DFT results

- tetragonal PtIrW2 [P4/mmm], neutral antisite Pt on the W sublattice, 36-atom simulation cell, with respect to the elemental phases: r2SCAN (remark: doubtful) energy of formation 0.17 eV
- orthorhombic AlGa2Ca [Pnma], (001)-oriented surface, d_slab = 16.7 Å: WC work function Φ 3.51 eV
- rhombohedral Ru2FeB3 [R32]: PET-OMat-S (machine-learned potential) polycrystalline transverse sound velocity 4.455 km s⁻¹, Debye characteristic temperature from elastic data 694.9 K
- CsMgInAs2 [C2/m], (010) surface, 8.8 Å film: HSE06 calculated VBM–CBM gap 1.18 eV
- monoclinic Lu2SiO5 [P21/c], S substitutional on O (site 2 of 5), on 1 of 20 sublattice sites: HSE06 lattice parameter along the a axis 9.424 Å, cell parameter along the b axis 6.542 Å, lattice constant c 6.797 Å, mean distance between the dopant and the closest atom 2.095 Å, lattice volume change on a per-atom basis 4.478 %
- Sc4IrCoNi2 [R-3m], Hf substituting for Sc (8-fold site), 1 in 16: HSE06 DOS within ~0.4 eV of EF 0.484 states/eV per atom
- wurtzite MgSe, Si substitutional on Se, on 1 of 36 sublattice sites: LDA M_tot per cell 2.004 μB, highest spin moment of any atom 0.404 μB
- monoclinic RuTaSi [P21/m]: PBEsol B0 256 GPa
- MoCs2OF5, thin (100)-oriented layer, film thickness ~10 Å, {110}-oriented with respect to the parent cubic axes: SOGGA highest spin moment of any atom 0.850 μB
- monoclinic SiGe [C2/m], (001)-oriented surface, H-terminated 20.1 Å slab: optB88-vdW (remark: doubtful: the cell's symmetry or starting geometry may have kept it from a lower structure) electron affinity (EA) 3.81 eV
- tetragonal InPd2Np2 [P4/mbm], (100)-oriented surface, d_slab = 3.8 Å: PBEsol (remark: not the ground state) work function Φ 3.28 eV
- In2GaAlAs4 [R3m], neutral Ga-on-Al antisite, 32-atom cell: HSE06 calculated widest band gap in the vicinity of the Fermi level 0.737 eV, calculated HOMO-LUMO energy gap ΔEHL 0.737 eV
- Ti3AgAl4 [P2/m], neutral Ag vacancy, 32-atom cell, from the pure elements: MS2 (remark: doubtful: it includes the strain energy of another functional's geometry) energy of formation 0.99 eV
- Al5P3AsSb [R3m], (11-20) surface, 6.0 Å film: r2SCAN+rVV10 electron affinity (EA) 5.05 eV
- orthorhombic AuIr3Y2Si4 [C222], neutral Si vacancy (site 2 of 3), 40 atoms per supercell: TASK DOS within ~0.4 eV of EF 0.471 states/eV per atom
- rhombohedral CuSr2Si [R3m]: mTASK DOS within ~0.4 eV of EF 0.425 states/eV per atom